DFT results

ωB97M-V//r²SCAN+rVV10 predicts that the reaction Hf(NMe2)4 → HfC8H24N4(H)* (in which the surface's O-H bond parts, with what it took from the surface in brackets; Hf(NMe2)4 = tetrakis(dimethylamido)hafnium) at a full inhibitor layer of trimethoxy(propyl)silane (bound by Si(nPr)(OMe)3 + H* → SiC5H13O2* + CH4O; 2.5 per nm²) on amorphous HfO2 with 6.7 OH per nm² (1.19 nm² cell) (remark: not checked against measurements; an unconfirmed saddle; one patch of a glass that a learned potential made) has a transition-state energy (relative to the separated reactants) of 0.12 eV, an activation barrier (from the adsorbed state) of 0.90 eV and a shift of the transition-state energy by the inhibitor (inhibited less uninhibited surface, each at its best site) of 2.76 eV.
HSE06-D3(BJ)//r²SCAN+rVV10 gives the reaction O-H* + Ru(dmbd)(CO)3 → O-Ru(CO)3(dmbd·H)* (Ru(dmbd)(CO)3 = tricarbonyl(2,3-dimethylbutadiene)ruthenium) at a full inhibitor layer of (dimethylamino)trimethylsilane (bound by SiMe3(NMe2) + H* → SiC3H9* + C2H7N; 0.7 per nm²) on methylated amorphous SiO2 (a model of SiOCH), with 2.8 Si-CH3 and 1.4 OH per nm² (1.45 nm² cell) (remark: not checked against measurements; an unconfirmed saddle; one patch of a glass that a learned potential made; the slab may have a lower form) a transition-state energy (relative to the separated reactants) of 1.32 eV, an activation barrier (from the adsorbed state) of 1.97 eV and a shift of the transition-state energy by the inhibitor (inhibited less uninhibited surface, each at its best site) of 0.81 eV.
optB88-vdW//r²SCAN+rVV10 predicts that the reaction Mo(NMe2)4 → Mo(NMe2)3* + NMe2* (Mo(NMe2)4 = tetrakis(dimethylamido)molybdenum) at a full inhibitor layer of acetylacetone (enol) (bound by Hacac → C5H7O2* + ½ H2; 2.7 per nm²), less one molecule per cell, on clean tungsten (110) surface (slab cell with a surface area of 1.48 nm²) (remark: not checked against measurements; from a constrained structure, not a true saddle; the top may be a constrained point on the way into the layer) has a transition-state energy (relative to the separated reactants) of 0.59 eV and a shift of the transition-state energy by the inhibitor (inhibited less uninhibited surface, each at its best site) of 4.75 eV.
HSE06-D3(BJ)//r²SCAN+rVV10 predicts that the reaction N-H* + MoCl5 → N-MoCl4* + HCl at a full inhibitor layer of benzoic acid (bound by PhCOOH + NH2* → C7H5O2* + NH3; 4.3 per nm²) on a-Si3N4 with 4.3 NH2/nm² and 4.3 NH/nm² (slab cell with a surface area of 1.16 nm²) (remark: not checked against measurements; a higher saddle may lie on the way; an unconfirmed saddle; its edge-sharing tetrahedra may be unusually reactive; one patch of a glass that a learned potential made; the slab has a lower form) has a transition-state energy (relative to the separated reactants) of 1.57 eV and a shift of the transition-state energy by the inhibitor (inhibited less uninhibited surface, each at its best site) of 2.84 eV.
rev-vdW-DF2//r²SCAN+rVV10 predicts that the reaction MoCl5 → MoCl4* + Cl* at a full inhibitor layer of CF3C2H4SH (bound by CF3C2H4SH + OH* → C3H4SF3* + H2O; 2.7 per nm²) on amorphous Al2O3 with 7.2×10¹⁴ OH/cm² (slab cell with a surface area of 1.11 nm²) (remark: not checked against measurements; from a constrained structure, not a true saddle; one patch of a glass that a learned potential made; the slab has a lower form) has a transition-state energy (relative to the separated reactants) of -0.16 eV, an activation barrier (from the adsorbed state) of 1.52 eV and a shift of the transition-state energy by the inhibitor (inhibited less uninhibited surface, each at its best site) of 1.26 eV.
rev-vdW-DF2//r²SCAN+rVV10 predicts that the reaction Hf(NMe2)4 → Hf(NMe2)3* + NMe2* (Hf(NMe2)4 = tetrakis(dimethylamido)hafnium) at a full inhibitor layer of pyridine (bound by pyridine → C5H4N* + H*; 3.8 per nm²) on clean C54-TiSi2(001) (slab cell with a surface area of 1.57 nm²) (remark: not checked against measurements; an unconfirmed saddle; the inhibitors move aside, over an unknown barrier; the slab has a lower form) has a transition-state energy (relative to the separated reactants) of 2.13 eV, an activation barrier (from the adsorbed state) of 2.73 eV and a shift of the transition-state energy by the inhibitor (inhibited less uninhibited surface, each at its best site) of 4.74 eV.
rev-vdW-DF2 on r²SCAN+rVV10 geometries gives the reaction Si-N + H2S → Si-SH + H-N of one molecule with one Si-N bond in hydrogenated amorphous silicon nitride (a-SiN:H, 20 at.% H, Si44N62H26 supercell) (lowest value found among bonds of this type) (remark: barely checked against measurements; the glass is a bond-switching model; probably about 0.2 eV too low, to judge by coupled cluster on molecules; includes a lasting rearrangement of the glass) a transition-state energy (relative to the free gas and the empty glass) of 0.20 eV.
r²SCAN+rVV10 predicts that the reaction Hf(NMe2)4 → Hf(NMe2)3* + NMe2* (Hf(NMe2)4 = tetrakis(dimethylamido)hafnium) at a full inhibitor layer of butylphosphonic acid (bound by BuPO3H2 → PC4H10O3* + ½ H2; 5.4 per nm²) on clean copper (111) surface (slab cell with a surface area of 1.48 nm²) (remark: not checked against measurements; a surface atom is drawn up, over an unknown barrier; from a constrained structure, not a true saddle; its electronic state is in doubt) has a transition-state energy (relative to the separated reactants) of 3.63 eV and an activation barrier (from the adsorbed state) of 4.17 eV.
r²SCAN+rVV10 predicts that the reaction Mo(NtBu)2(NMe2)2 → Mo(NtBu)(NMe2)2* + NtBu* (Mo(NtBu)2(NMe2)2 = bis(tert-butylimido)bis(dimethylamido)molybdenum) at a full inhibitor layer of bis(dimethylamino)dimethylsilane (bound by SiMe2(NMe2)2 → SiC6H17N2* + ½ H2; 2.0 per nm²) on clean molybdenum (110) surface (slab cell with a surface area of 1.54 nm²) (remark: not checked against measurements; from a constrained structure, not a true saddle; its electronic state is in doubt) has a transition-state energy (relative to the separated reactants) of 5.45 eV, an activation barrier (from the adsorbed state) of 6.21 eV and a shift of the transition-state energy by the inhibitor (inhibited less uninhibited surface, each at its best site) of 10.27 eV.
rev-vdW-DF2//r²SCAN+rVV10 predicts that the reaction Hf(OtBu)4 → C16H35HfO4* + H* (by C-H scission; Hf(OtBu)4 = tetrakis(tert-butoxo)hafnium) at a full inhibitor layer of 3-hexyne (bound by hexyne → C6H9* + ½ H2; 3.2 per nm²) on clean ruthenium (0001) surface (slab cell with a surface area of 1.57 nm²) (remark: not checked against measurements; an unconfirmed saddle; the inhibitors move aside, over an unknown barrier) has a transition-state energy (relative to the separated reactants) of 1.72 eV, an activation barrier (from the adsorbed state) of 2.57 eV and a shift of the transition-state energy by the inhibitor (inhibited less uninhibited surface, each at its best site) of 3.27 eV.
r²SCAN+rVV10 gives the reaction Ru(tmm)(CO)3 → Ru(tmm)(CO)2* + CO* (Ru(tmm)(CO)3 = tricarbonyl(trimethylenemethane)ruthenium) at a full inhibitor layer of butanethiol (bound by BuSH → C4H9S* + ½ H2; 5.4 per nm²) on clean platinum (111) surface (slab cell with a surface area of 1.67 nm²) (remark: not checked against measurements; from a constrained structure, not a true saddle) a transition-state energy (relative to the separated reactants) of 3.33 eV, an activation barrier (from the adsorbed state) of 3.76 eV and a shift of the transition-state energy by the inhibitor (inhibited less uninhibited surface, each at its best site) of 7.03 eV.
rev-vdW-DF2//r²SCAN+rVV10 gives the reaction Mo(PhEt)2 → Mo(PhEt)* + PhEt* (Mo(PhEt)2 = bis(ethylbenzene)molybdenum) at a full inhibitor layer of butanethiol (bound by BuSH → C4H9S* + ½ H2; 5.6 per nm²) on clean (100) surface of TiN (slab cell with a surface area of 1.78 nm²) (remark: not checked against measurements; a structure isn't fully relaxed; from a constrained structure, not a true saddle; the inhibitors move aside, over an unknown barrier; the reference layer relaxed to a lower form) a transition-state energy (relative to the separated reactants) of 9.57 eV and a shift of the transition-state energy by the inhibitor (inhibited less uninhibited surface, each at its best site) of 9.36 eV.
RPBE//r²SCAN+rVV10 gives the reaction O-H* + AlMe2Cl → O-AlMeCl* + CH4 (first ligand exchange) on a-Ta2O5 surface, OH coverage 4.7 nm⁻² (lateral cell area of 1.27 nm²) (remark: r2SCAN+rVV10 missed its lab check on barriers; one patch of a glass that a learned potential made) a transition-state energy (relative to the separated reactants) of -0.52 eV and a reverse barrier (from the adsorbed products) of 0.83 eV.
optB88-vdW//r²SCAN+rVV10 predicts that the reaction [C4H9S]* + Ru(EtCp)2 → EtCp* + [C4H9S]Ru(EtCp) (Ru(EtCp)2 = bis(ethylcyclopentadienyl)ruthenium) at a full inhibitor layer of butanethiol (bound by BuSH + OH* → C4H9S* + H2O; 5.2 per nm²) on amorphous InGaZnO4 with 6.9×10¹⁴ OH/cm² (slab cell with a surface area of 1.16 nm²) (remark: not checked against measurements; from a constrained structure, not a true saddle; one patch of a glass that a learned potential made; the slab has a lower form) has a transition-state energy (relative to the separated reactants) of 2.27 eV and an activation barrier (from the adsorbed state) of 3.25 eV.
rev-vdW-DF2 on r²SCAN+rVV10 geometries gives the reaction P=O + NH3 → P(NH2)-OH of one molecule with one P=O bond in BPSG oxide with atomic ratios B/Si = 3/14 and P/Si = 2/14 (simulation cell Si28B6P4O75) (at one 1.45 Å bond picked for a low transition state, with the attacked P bonded to O at 1.45, O at 1.56, O at 1.57 and O at 1.58 Å, and the double bond's O to P at 1.45 Å, the 1st of 2 such) (remark: barely checked against measurements; the glass is a bond-switching model; probably about 0.2 eV too low, to judge by coupled cluster on molecules) a transition-state energy (relative to the free gas and the empty glass) of 0.86 eV and an activation barrier (from the molecule's lowest state beside the bond) of 1.33 eV.
PBE0-D3(BJ) on r²SCAN+rVV10 geometries predicts that the reaction Zr-O + NH3 → Zr-NH2 + H-O of one molecule with one Zr-O bond in vitreous ZrO2 (averaged over 2 representative bonds) (remark: barely checked against measurements; a learned potential made the glass; probably about 0.2 eV too low, to judge by coupled cluster on molecules; the search is unsure in glasses with a metal; the molecule may have easier ways to react; at some sites the attacked bond doesn't fully break; at some sites it includes a lasting rearrangement of the glass) has a transition-state energy (relative to the free gas and the empty glass) of 2.52 eV.
rev-vdW-DF2//r²SCAN+rVV10 predicts that the reaction O-H* + MoCl5 → O-MoCl4* + HCl at a full inhibitor layer of butanethiol (bound by BuSH + OH* → C4H9S* + H2O; 4.1 per nm²), less one molecule per cell, on model native oxide of W: a-WO3, 4.1 OH nm⁻² (slab cell with a surface area of 1.46 nm²) (remark: not checked against measurements; from a constrained structure, not a true saddle; one patch of a glass that a learned potential made; the constraint may raise the top; the true top may be higher) has a transition-state energy (relative to the separated reactants) of 0.67 eV, an activation barrier (from the adsorbed state) of 1.88 eV and a shift of the transition-state energy by the inhibitor (inhibited less uninhibited surface, each at its best site) of 0.77 eV.
PBE0-D3(BJ) on r²SCAN+rVV10 geometries gives the reaction Si-Si + HF → Si-F + H-Si of one molecule with one Si-Si bond in a-SiC:H with 42 at.% H (modeled as Si40C44H60) (for cleavage of one 2.47 Å bond chosen for its low TS energy, with attack on Si bound to 3 C and 1 Si, the leaving-group Si joined to 3 C and 1 Si at 101°, 110° and 119° to the cleaved bond) (remark: barely checked against measurements; the glass is a bond-switching model; other bonds change too; probably about 0.2 eV too low, to judge by coupled cluster on molecules) a transition-state energy (relative to the free gas and the empty glass) of 1.12 eV and an activation barrier (from the molecule's lowest state beside the bond) of 0.80 eV.
rev-vdW-DF2 on r²SCAN+rVV10 geometries gives the reaction Ge-O + H2 → Ge-H + H-O of one molecule with one Ge-O bond in vitreous GeO2 (attack at Ge 4-fold coordinated by O, leaving O 2-fold coordinated by Ge with a 114° bond angle, one 1.77 Å bond chosen for low TS and product energies) (remark: barely checked against measurements; a learned potential made the glass; probably about 0.2 eV too low, to judge by coupled cluster on molecules; reducing the cations instead may be far more favourable) a transition-state energy (relative to the free gas and the empty glass) of 1.27 eV and an activation barrier (from the molecule's lowest state beside the bond) of 1.06 eV.
HSE06-D3(BJ)//r²SCAN+rVV10 predicts that the reaction H2(g) + CH3* → H* + CH4(g) (exchange with a surface group; the molecule's H atom bonds to the surface group's C atom, and the rest of the molecule stays on the surface) at a surface Ga atom on otherwise adsorbate-free GaN(11-20) surface (neighbouring N site occupied by H, cell area 1.14 nm²) (remark: not checked against measurements) has a transition-state energy (relative to the separated reactants) of 1.11 eV and a reverse barrier (from the adsorbed products) of 1.18 eV.